DFT results

When the (011) face of ZnPtY (space group No. 62) is calculated with r2SCAN (remark: on (011), C next to Y, H to Pt and Y), the r2SCAN CH₄(g) dissociative chemisorption barrier is 0.681 eV, the CH₄ dissociation barrier relative to the adsorbed molecule at the r2SCAN level is 0.90 eV, the DFT-r2SCAN transition-state energy for bond cleavage in CH₄ is 0.68 eV and the r2SCAN dissociative adsorption energy of CH₄ (adjacent fragments) is -0.15 eV.

We ran r2SCAN on the (100) face of Y₂Ge (space group No. 62) (remark: on the second side of (100), next to Y) and found that its r2SCAN CH₄(g) dissociative chemisorption barrier is 0.425 eV, its CH₄ dissociation barrier relative to the adsorbed molecule at the r2SCAN level is 0.74 eV, its DFT-r2SCAN transition-state energy for bond cleavage in CH₄ is 0.43 eV and its r2SCAN dissociative adsorption energy of CH₄ (adjacent fragments) is -1.45 eV.

We ran r2SCAN on the (001) face of Ga₂Zn₂Sm (space group No. 139) (remark: on (001), C next to Sm, H to Ga and Sm) and found that its r2SCAN CH₄(g) dissociative chemisorption barrier is 0.814 eV, its CH₄ dissociation barrier relative to the adsorbed molecule at the r2SCAN level is 1.08 eV, its DFT-r2SCAN transition-state energy for bond cleavage in CH₄ is 0.81 eV and its r2SCAN dissociative adsorption energy of CH₄ (adjacent fragments) is 0.13 eV.

We ran r2SCAN on the (102) face of GaIn₃P₄ (space group No. 121) (remark: on (102), C next to In, H to P) and found that its r2SCAN CH₄(g) dissociative chemisorption barrier is 1.582 eV, its CH₄ dissociation barrier relative to the adsorbed molecule at the r2SCAN level is 1.70 eV, its DFT-r2SCAN transition-state energy for bond cleavage in CH₄ is 1.58 eV and its r2SCAN dissociative adsorption energy of CH₄ (adjacent fragments) is 0.23 eV.

We ran r2SCAN on the (301) face of Pt₈Ge (space group No. 139) (remark: on (301), next to Pt) and found that its r2SCAN CH₄(g) dissociative chemisorption barrier is 0.497 eV, its r2SCAN dissociative adsorption energy of CH₄ (adjacent fragments) is -0.04 eV and its DFT-r2SCAN transition-state energy for bond cleavage in CH₄ is 0.50 eV.

We ran r2SCAN on the (210) face of wurtzite-stannite copper cadmium germanium sulfide (remark: on (210), C next to Ge, H to Ge and S) and found that its r2SCAN CH₄(g) dissociative chemisorption barrier is 1.688 eV, its CH₄ dissociation barrier relative to the adsorbed molecule at the r2SCAN level is 1.86 eV and its DFT-r2SCAN transition-state energy for bond cleavage in CH₄ is 1.69 eV.

We ran r2SCAN on the (011̄8) face of Sc₅O₂ (space group No. 166) (remark: on (01−18), next to Sc) and found that its r2SCAN CH₄(g) dissociative chemisorption barrier is 0.264 eV, its CH₄ dissociation barrier relative to the adsorbed molecule at the r2SCAN level is 0.63 eV, its DFT-r2SCAN transition-state energy for bond cleavage in CH₄ is 0.26 eV and its r2SCAN dissociative adsorption energy of CH₄ (adjacent fragments) is -1.35 eV.

We ran r2SCAN on the (101̄) face of Hf₂YN₃ (space group No. 12) (remark: on (10−1), C next to Hf, H to Hf and N) and found that its r2SCAN CH₄(g) dissociative chemisorption barrier is 0.929 eV, its CH₄ dissociation barrier relative to the adsorbed molecule at the r2SCAN level is 1.08 eV and its DFT-r2SCAN transition-state energy for bond cleavage in CH₄ is 0.93 eV.

When the (010) face of La₃LiGe₃ (space group No. 63) is calculated with r2SCAN (remark: on (010), C next to La and Li, H to Ge and La), the r2SCAN CH₄(g) dissociative chemisorption barrier is 0.91 eV, the CH₄ dissociation barrier relative to the adsorbed molecule at the r2SCAN level is 1.10 eV, the DFT-r2SCAN transition-state energy for bond cleavage in CH₄ is 0.91 eV and the r2SCAN dissociative adsorption energy of CH₄ (adjacent fragments) is 0.14 eV.

When the (001) face of GaAg₃La₄ (space group No. 25) is calculated with r2SCAN (remark: on the first side of (001), C next to La, H to Ag and La), the r2SCAN CH₄(g) dissociative chemisorption barrier is 0.722 eV, the DFT-r2SCAN transition-state energy for bond cleavage in CH₄ is 0.72 eV and the r2SCAN dissociative adsorption energy of CH₄ (adjacent fragments) is -0.07 eV.

When the (110) face of Bi₂PbTl₅ (space group No. 55) is calculated with r2SCAN (remark: on (110), C next to Tl, H to Bi), the r2SCAN CH₄(g) dissociative chemisorption barrier is 2.55 eV, the r2SCAN dissociative adsorption energy of CH₄ (adjacent fragments) is 2.12 eV and the DFT-r2SCAN transition-state energy for bond cleavage in CH₄ is 2.55 eV.

When the (001) face of BiAcLi (space group No. 129) is calculated with r2SCAN (remark: on (001), next to Ac), the r2SCAN CH₄(g) dissociative chemisorption barrier is 0.903 eV, the CH₄ dissociation barrier relative to the adsorbed molecule at the r2SCAN level is 1.01 eV, the DFT-r2SCAN transition-state energy for bond cleavage in CH₄ is 0.90 eV and the r2SCAN dissociative adsorption energy of CH₄ (adjacent fragments) is -0.76 eV.